With one-shot HSE06 on r2SCAN+rVV10 orbitals and geometries, we obtain for a freestanding (10-10)-oriented film of wurtzite GaN (P63mc, 6 cation layers thick) (2×1 cell, bare, doped with 1 In for Ga per 33 Å² cell, dopants in the middle layers) (remark: not checked against measurements) a solution energy (taking up wurtzite InN and giving off wurtzite GaN) of 0.360 eV per In.

With PBEsol, we obtain for the band of the bend of OH bonded to Si (mixed with the Si-O stretch of OH bonded to Si; motion of the slab's own bonds; the higher in wavenumber of 2 such; one mode per cell) at the reacting site after the step Mo(CO)6 → Mo(CO)5* + CO on α-cristobalite SiO2(101) slab bearing 4.9 single silanols (≡Si-OH) per square nanometer of surface (1.6 nm² cell) (remark: not checked against measurements; the product may have lower forms) a surface-normal component of the infrared intensity per cell of 1.2 km/mol.

Calculations on B on Si's site in zinc-blende GeSi [F-43m] (ordered model, charge -1) with PBEsol (partly with r2SCAN force constants) + T-matrix (remark: not checked against measurements; the real, disordered material conducts heat much less well) yield a f_res,min from the phonon scattering phase shifts, sharp or broad resonance of 4.4 THz.

With HSE06, we obtain for As vacancy close to the GaAs(110)/HfO2 interface (5.0 Å into the GaAs from interface 1, the upper (110) face of GaAs against HfO2, at a site bonded to 4 Ga, Fermi level at the VBM of GaAs, against grey As) (remark: one site in one model; the defect moves or rebonds away from this site; not checked against measurements) a defect formation energy E_f for q = -2 of 5.55 eV and a defect formation energy E_f for q = -3 of 6.24 eV.

With r2SCAN, we obtain for an O atom (bonded to 2 In and 2 Zn; 2.90 Å from the defect) at an O vacancy holding one H (charge +1; as H on metal; the missing O was bonded to 4 Zn; nearest metals Zn at 1.9 Å, Zn at 2.0 Å, Zn at 2.0 Å, Zn at 2.6 Å and In at 3.0 Å) in In-Zn-O in the amorphous phase (In:Zn at. ratio 1:5) (remark: not checked against measurements; a learned potential made the glass; without the cell's charged background, about 0.2 eV higher per unit of positive charge; with the core hole its sign may differ) an initial-state O 1s binding energy relative to the average for oxygen in the defect-free film of 0.18 eV and an O 1s binding energy shift without final-state effects, relative to the same atom in the absence of the defect of 0.23 eV.

Calculations on a boron interstitial in tetragonal Al3Ru2 [I4/mmm, #139] (under 1 bar each of B2H6 and H2, if no compound forms) with r2SCAN (remark: not checked against measurements; beyond the dilute limit, so only a formal value) yield a log10 of the boron solubility (atoms per host atom) at 800 °C of 0.3.

With RPBE//rev-vdW-DF2, we obtain for CH3/RuAl(110), Al/Ru-terminated surface (1.01 nm² cell) (remark: not checked against measurements) a mean energy of adsorption per adsorbed species at 1.0 nm⁻² (more negative = stronger binding, zero = unbound) of -1.58 eV, a mean energy of adsorption per adsorbed species at 3.9 nm⁻² (more negative = stronger binding, zero = unbound) of -1.61 eV, a mean energy of adsorption per adsorbed species at 5.9 nm⁻² (more negative = stronger binding, zero = unbound) of -1.51 eV, a mean energy of adsorption per adsorbed species at 7.9 nm⁻² (more negative = stronger binding, zero = unbound) of -1.34 eV, a mean energy of adsorption per adsorbed species at 8.9 nm⁻² (more negative = stronger binding, zero = unbound) of -1.24 eV and a mean energy of adsorption per adsorbed species at 9.9 nm⁻² (more negative = stronger binding, zero = unbound) of -1.10 eV.

With HSE06, we obtain for interstitial H near the interface of SiO2 on Si(001) subjected to 1.5% biaxial compressive strain (1.4 Å into the amorphous SiO2 from interface 1, bonded to 1 Si at charge +1, bonded to 1 O at charge -1) (remark: one site in one model) a net spin magnetic moment in charge state +1 of 0.00 Bohr magnetons, a length of the shortest bond formed by the H atom, with Si, charge state +1 of 1.464 Å and an IAO charge of the H atom, charge state +1 of -0.10 e.

With r2SCAN+rVV10 on rescaled rev-vdW-DF2 geometries, we obtain for diffusion of F toward the bulk at the Ni/Si-terminated NiSi(111) surface (axes b < a < c, the most weakly bound atom of an adsorbed layer of 10.4 F atoms/nm² (8 per cell), with the others left on the surface, from its most stable site on the surface to that up to 2.15 Å deep) (remark: not checked against measurements; metastable, as a structure with a displaced host atom lies lower; the saddle leads to a state with another adatom moved) an Ea (overall, without ZPE) of 3.53 eV.

With HSE06 ΔSCF, we obtain for an O atom (bonded to 2 Si at 1.65 Å with an angle of 143°; 1.7 Å from the defect's centre; at the interface) at a Si dangling bond (backed by two Si and one O) (charge 0; spin moment 1 μB; 0.6 Å into the Si from the interface) in a stack of HfSiO4/Si(001) (remark: atoms' shifts narrowly missed their lab check; one small model of the interface; the mean of any spin-split line) an O 1s core-level shift with respect to the mean binding energy in the interior of a-HfSiO4 without the defect of -0.45 eV.

Calculations on the reaction HCOOH* → COOH* + H* on Ru(0001) precovered with 1.3 hfac per nm² (1.59 nm² cell, hfac: hexafluoroacetylacetonate) with harmonic transition-state theory on RPBE//rev-vdW-DF2 (remark: an adsorbed state may be short-lived) yield a 200 °C forward rate constant, log10(k/s⁻¹) of 7.0, a 300 °C forward rate constant, log10(k/s⁻¹) of 8.0 and a 400 °C forward rate constant, log10(k/s⁻¹) of 8.7.

With r2SCAN+rVV10, we obtain for the reaction SiH4(g) + Cl* → SiH3* + HCl(g) (exchange with a surface group; the two bonds swap partners) at a surface Ge atom on Cl-covered Ge(110) (1.36 nm² cell) (remark: includes the strain of a crowded layer) a d(Si–Ge) at the TS (bond formed) of 2.76 Å, a d(H–Cl) at the TS (bond formed) of 1.65 Å, a d(Si–H) at the TS (bond cleaved) of 1.79 Å, a d(Ge–Cl) at the TS (bond cleaved) of 3.17 Å and a lower bound on the imaginary vibrational wavenumber of the transition state of 604 cm-1.

Calculations on the reaction As(CH3)3(g) → As(CH3)2* + CH3* (dissociative adsorption; As(CH3)2 goes to the As atom and CH3 to the In atom) at two bonded surface atoms (bare In and bare As) on clean (110) face of InAs (1.57 nm² cell) with r2SCAN+rVV10 yield a r(As-As), bond formed, in the product geometry of 2.45 Å and an interatomic distance of the newly created C-In bond in the reaction product of 2.17 Å.

Calculations on an In atom (bonded to 5 O; 3.88 Å from the defect) at an O vacancy (charge +2; the missing O was bonded to 1 In and 2 Ga; nearest metals Ga at 2.1 Å, Ga at 2.2 Å, In at 2.8 Å, In at 3.4 Å and In at 3.5 Å) in amorphous indium gallium zinc oxide with an atomic ratio of In:Ga:Zn = 3:1:1 with r2SCAN (remark: such values missed their lab check, which had only other elements; a learned potential made the glass) yield a ¹¹⁵In NQCC (C_Q) of 144 MHz and an asymmetry parameter of the nuclear quadrupole interaction of 0.68.

With HSE06, we obtain for Al on Si's site with added H near the interface of nitrided SiO2 on the polar faces of 4H-SiC (0.5 Å into the 4H-SiC from interface 1, the Si face, (0001), of 4H-SiC against nitrided SiO2) (remark: one site in one model; not checked against measurements) a binding energy (positive if bound) relative to interstitial H 4.9 Å into the 4H-SiC, Fermi level at the CBM of 4H-SiC of 1.99 eV.

With RPBE ΔSCF on r2SCAN+rVV10 geometries, we obtain for a Sn atom (in Cl2Sn; bonded to 2 Cl, and to Co of the surface) of reacted SnCl4 (split into Cl2Sn (on Co and Si) and 2 × Cl (on Co and Si)) on (111)-oriented CoSi2 with a bare surface ending in the atomic planes Si, Co, Si (coverage 0.91 per nm²) (remark: its lab check passed, but had no case like this; its calibration, in a metal, may not carry over; other products may be lower) a Sn 3d5/2 core-level binding energy relative to EF (calibrated against one experimental peak) of 485.81 eV.